| Crystal | Symmetry | Theory | net spin moment [μB per atom] |
|---|---|---|---|
| Cs6Fe2O5 | C2/m | r2SCAN meta-GGA | 0.0 |
| cubic Co3Zn2C | P4332, No. 212 | GGA-PBE | 0.2 |